In$_2$S$_3$Sn$_3$Te$_3$ (#160) by HSE06 (remark: doubtful: it includes the strain energy of another functional's geometry) => formation energy -0.3 eV/atom
InSSe (#12) by RPA@r²SCAN => formation energy -0.6 eV/atom
S$_5$Se$_2$TeZn$_8$ (#156) by PET-OMat-S (machine-learned potential) => formation energy -0.7 eV/atom
BiCuS$_2$ (#166) by r²SCAN => formation energy -0.2 eV/atom; vs experimental value: BiCuS2 (Pnma): formation enthalpy = -138.2 kJ/mol, or -0.3581 eV/atom (298 K, EMF)
Al$_2$FeHf$_2$Ir$_2$Mn (#115) by HSE06 (remark: doubtful: it includes the strain energy of another functional's geometry) => formation energy -0.5 eV/atom
AsCoIrLaP (#21) by r²SCAN => formation energy -0.9 eV/atom
SnSiO3 (P2/c) by LDA (remark: doubtful: it includes the strain energy of another functional's geometry) => formation energy -2.5 eV/atom
In2PbC (P63/mmc) by PBEsol => formation energy 0.6 eV/atom
HfPdGa (P-62m) by PBEsol => formation energy -0.7 eV/atom
CoN$_2$O$_8$Sr$_2$ (#12) by HSE06 => formation energy -1.3 eV/atom
InMnPd$_2$ (#139) by PBEsol => formation energy -0.4 eV/atom
In$_8$P$_3$Sb$_5$ (#156) by r²SCAN => formation energy -0.2 eV/atom
LaSH (P-6m2) by RPA@r²SCAN (remark: doubtful: it includes the strain energy of another functional's geometry) => formation energy -1.8 eV/atom
TaSiCSn (Pmm2) by PBEsol => formation energy 0.8 eV/atom
Au2Ag2SnBi (Cmcm) by PBEsol => formation energy -0.1 eV/atom
Cu$_6$Pb (#166) by PBEsol => formation energy 0.2 eV/atom